Computed values

When chalcopyrite CuInS2 (I-42d) is calculated with HSE06 hybrid DFT, the strong optical absorption onset E_onset at 10 μm⁻¹ is 1.441 eV, the reflectance at 589 nm is 26.74 %, the refractive index n (λ = 589 nm) is 3.031, the extinction coefficient at 589 nm is 0.548, the refractive index n (λ = 193 nm) is 2.593 and the extinction coefficient at 193 nm is 1.834. Experimentally, it has a refractive index of 2.6 (chalcopyrite). We ran r2SCANh on Rb2LiRhF6 (Fm-3m) and found that its strong optical absorption onset E_onset at 10 μm⁻¹ is 6.808 eV, its reflectance at 589 nm is 5.234 %, its refractive index n (λ = 589 nm) is 1.593, its extinction coefficient at 589 nm is 0.000, its refractive index n (λ = 193 nm) is 1.939 and its extinction coefficient at 193 nm is 0.000. When Cu2B2S3Se (Pc) is calculated with HSE06 hybrid DFT, the strong optical absorption onset E_onset at 10 μm⁻¹ is 3.760 eV, the reflectance at 589 nm is 23.34 %, the refractive index n (λ = 589 nm) is 2.869, the extinction coefficient at 589 nm is 0.000, the refractive index n (λ = 193 nm) is 2.088 and the extinction coefficient at 193 nm is 1.538. We ran r2SCAN+rVV10 on In4S2Se3Te (Pm) and found that its strong optical absorption onset E_onset at 10 μm⁻¹ is 2.198 eV, its reflectance at 589 nm is 30.22 %, its refractive index n (λ = 589 nm) is 3.387, its extinction coefficient at 589 nm is 0.411, its refractive index n (λ = 193 nm) is 1.977 and its extinction coefficient at 193 nm is 1.931. We ran r2SCAN meta-GGA on ordered chalcopyrite ZnSnP2 (+1% biaxial strain in the (001) plane) and found that its strong optical absorption onset E_onset at 10 μm⁻¹ is 2.167 eV, its reflectance at 589 nm is 36.71 %, its refractive index n (λ = 589 nm) is 4.038, its extinction coefficient at 589 nm is 0.374, its refractive index n (λ = 193 nm) is 1.480 and its extinction coefficient at 193 nm is 2.543. We ran HSE06 hybrid DFT on LuTaSe4 (P2/c) and found that its strong optical absorption onset E_onset at 10 μm⁻¹ is 1.821 eV, its reflectance at 589 nm is 39.21 %, its refractive index n (λ = 589 nm) is 4.023, its extinction coefficient at 589 nm is 1.115, its refractive index n (λ = 193 nm) is 2.006 and its extinction coefficient at 193 nm is 2.003. When 2H-SrNiO3 (at 3 GPa) is calculated with GW (G0W0@HSE06) (remark: doubtful: the differences between the cells may be largely numerical noise or rounding), the strong optical absorption onset E_onset at 10 μm⁻¹ is 4.403 eV. We ran mBJ on ScSiO (R-3m) and found that its strong optical absorption onset E_onset at 10 μm⁻¹ is 1.696 eV, its reflectance at 589 nm is 34.47 %, its refractive index n (λ = 589 nm) is 3.617, its extinction coefficient at 589 nm is 0.873, its refractive index n (λ = 193 nm) is 1.830 and its extinction coefficient at 193 nm is 1.871.